First-principles data

bare ruthenium(0001) versus amorphous Al2O3, OH coverage 7.2 nm⁻², initial uptake of tricarbonyl(trimethylenemethane)ruthenium after the inhibitor butanal (100 Pa; a layer with a one-molecule gap in each cell wherever it stays), precursor at 10 Pa by transition-state theory on r2SCAN+rVV10 (no better than guessing on published processes) (remark: this method missed its lab check on sticking probabilities; first steps on ideal surfaces, not a film's selectivity; one patch of a glass that a learned potential made; the limits are for a further step that takes 1 s or no time; the slab has a lower form; this approach missed its lab check on selectivity; uptake on Al2O3 is rough; uptake on Ru(0001) is rough) => lower limit of log10 of the uptake-rate ratio Ru(0001)/Al2O3 at 150 °C 8.3, lower limit of log10 of the uptake-rate ratio Ru(0001)/Al2O3 at 250 °C 7.3, lower limit of log10 of the uptake-rate ratio Ru(0001)/Al2O3 at 350 °C 6.5, log10(uptake rate on Ru(0001) / uptake rate on Al2O3) at 150 °C, upper limit 10.6, log10(uptake rate on Ru(0001) / uptake rate on Al2O3) at 250 °C, upper limit 9.2, log10(uptake rate on Ru(0001) / uptake rate on Al2O3) at 350 °C, upper limit 9.5